Simulation summary

When nitrogen substituting for oxygen in rhombohedral Zr3O (space group R-3c, #167) (site fraction 1/8) is calculated with PBE, the substitution energy is 1.7 eV.
When mercury substituting for silver in anti-CdI2-type Ag2O (site fraction 1/18) is calculated with PBEsol, the substitution energy is -0.5 eV.
When antimony substituting for arsenic (site 2 of 2) in monoclinic Ta4As3P (space group C2, #5) (site fraction 1/12) is calculated with r²SCAN+D3(BJ)-ATM, the substitution energy is 1.8 eV.
We ran PBEsol on zinc substituting for nickel in CuAl2-type Ta2Ni (site fraction 1/8) and found that its substitution energy is 1.0 eV.
We ran r²SCAN on zirconium substituting for yttrium in tetragonal YCuAsP (space group P4/nmm, #129) (site fraction 1/8) and found that its substitution energy is 0.7 eV.
We ran LDA on chromium substituting for iron in tetragonal MnFePtNi (space group P4mm, #99) (site fraction 1/8) and found that its substitution energy is -0.1 eV.
We ran PBEsol on tin substituting for indium in orthorhombic In2Ga4P3Sb3 (space group Pmm2, #25) (site fraction 1/4) and found that its substitution energy is 0.7 eV.
When Si substituting for Bi in YPtBi (space group F-43m) (1 in 8) is calculated with PBEsol (remark: doubtful: it includes the strain energy of another functional's geometry), the substitution energy is 0.4 eV.